First-principles data

Crystal; Space group; System; Method; Remark; Result
SrAuSi; P3m1; -; hybrid DFT (HSE06); -; N(E) within ~0.4 eV of E_F 0.445 states/eV per atom
Fe₃Co₄Ge; P4/mmm; Pt_Co, sublattice concentration 1/16; DFT (r2SCAN); -; "N(E) within ~0.4 eV of E_F 0.392 states/eV per atom; spin polarization near the Fermi level -25.66 %; net magnetic moment of the simulation cell (spin only) 63.07 Bohr magnetons; maximum atom-resolved spin moment 3.195 Bohr magnetons"
Cu₃AsTe₄; I-42m; Bi_As, sublattice concentration 1/4; DFT-PBEsol; -; N(E) within ~0.4 eV of E_F 0.449 states/eV per atom
CaYPd5Ge2; P4/mmm; -; optB88-vdW; -; N(E) within ~0.4 eV of E_F 0.489 states/eV per atom
LaFeCN; P4/nmm; Ga_Fe, sublattice concentration 1/8; DFT (r2SCAN); -; "N(E) within ~0.4 eV of E_F 0.309 states/eV per atom; spin polarization near the Fermi level 21.42 %; net magnetic moment of the simulation cell (spin only) 13.35 Bohr magnetons; maximum atom-resolved spin moment 2.275 Bohr magnetons"
ScAl₂B₆; P6/mmm; -; DFT-PBEsol; -; N(E) within ~0.4 eV of E_F 0.161 states/eV per atom
BaSrHfNbO6; F-43m; F substituting for O, 1 in 24; hybrid DFT (HSE06); -; N(E) within ~0.4 eV of E_F 0.245 states/eV per atom
Rh₂NiGa₃; P4/mmm; Sn_Ga (14-fold site), sublattice concentration 1/12; DFT-PBEsol; -; N(E) within ~0.4 eV of E_F 0.461 states/eV per atom
Sc5SbSe4; C2/m; S substituting for Se (site 1 of 2), 1 in 12; DFT (r2SCAN); -; N(E) within ~0.4 eV of E_F 0.548 states/eV per atom
tetra-auricupride (AuCu); -; Pb_Au, sublattice concentration 1/16; hybrid DFT (HSE06); -; N(E) within ~0.4 eV of E_F 0.212 states/eV per atom
Ti₂NbRu₆Al₃; P-3m1; Mn_Nb, sublattice concentration 1/4; HSEsol; -; "N(E) within ~0.4 eV of E_F 0.515 states/eV per atom; spin polarization near the Fermi level 0.71 %; maximum atom-resolved spin moment 3.668 Bohr magnetons"
Ir₂CoAl₄; R-3m; neutral V_Al (11-fold site), 28-atom simulation cell; DFT (r2SCAN); -; N(E) within ~0.4 eV of E_F 0.535 states/eV per atom
Pt5NiGeSi2; Cm; -; DFT (r2SCAN); -; N(E) within ~0.4 eV of E_F 0.263 states/eV per atom
Ti₁₃Ni₂; P-1; -; DFT (LDA); -; N(E) within ~0.4 eV of E_F 1.357 states/eV per atom
Cr₃W₄CN₆; P3m1; -; SOGGA; -; N(E) within ~0.4 eV of E_F 0.621 states/eV per atom
Sn5Ge7; P-4m2; In substituting for Ge (site 4 of 4), 1 in 14; hybrid DFT (HSE06); -; N(E) within ~0.4 eV of E_F 0.117 states/eV per atom
AuAs₂OF₁₁; P1; middle impurity pair; r2SCAN+D3(BJ); -; "N(E) within ~0.4 eV of E_F 0.011 states/eV per atom; pairwise interaction energy ΔE_int (positive = repulsive) -0.021 eV"
Nb2CuSn; P4/mmm; neutral Nb vacancy, 32-atom cell; DFT (r2SCAN); -; N(E) within ~0.4 eV of E_F 0.506 states/eV per atom
NbTi₅C₆; P2/m; O_C (site 2 of 4), sublattice concentration 1/24; HSEsol; -; N(E) within ~0.4 eV of E_F 0.174 states/eV per atom
Ba₂ZrCrO₆; I4/mmm; neutral Crᵢ, 30-atom simulation cell; r2SCAN-L; -; "N(E) within ~0.4 eV of E_F 0.258 states/eV per atom; spin polarization near the Fermi level 99.99 %; net magnetic moment of the simulation cell (spin only) 12 Bohr magnetons; maximum atom-resolved spin moment 3.371 Bohr magnetons"
TaW₂S₆; Cm; -; HSE06+D3(BJ); -; N(E) within ~0.4 eV of E_F 0.201 states/eV per atom
niobium diselenide; P6₃/mmc; N_Se (site 1 of 2), x_N = 3.12%; GFN1-xTB (tight binding); doubtful: it relaxed to a cell whose proportions differ from the given one's by over 8%; N(E) within ~0.4 eV of E_F 0.949 states/eV per atom
Pt₂In₃; P-3m1; -; r2SCAN+rVV10; -; N(E) within ~0.4 eV of E_F 0.226 states/eV per atom
TiPdNiAl; F-43m; -; hybrid DFT (HSE06); -; N(E) within ~0.4 eV of E_F 0.551 states/eV per atom